crystal  system  method  remark  result
reaction Ni(Cp)* → Ni* + (Cp)* on Ni/Si-terminated NiSi(010) (axes b < a < c)  -  rev-vdW-DF2  -  Ni-C distance in the transition state (breaking bond) 2.64 Å; magnitude of the transition state's imaginary frequency (rigid slab) 138 cm-1; net Bader charge on the adsorbate in the transition state -1.53 e; zero-point correction to the forward barrier -0.06 eV
O vacancy near the amorphous SiO2/β-Ga2O3(-201) interface  1.7 Å into the β-Ga2O3 from interface 2, at a site bonded to 3 Ga, Fermi level at the VBM of β-Ga2O3, against O2 molecules  HISS  one site in one model; a nearby site is lower; a lower state of another sort isn't counted; not converged with the cell's size; not checked against measurements  formation energy (charge +2) -3.12 eV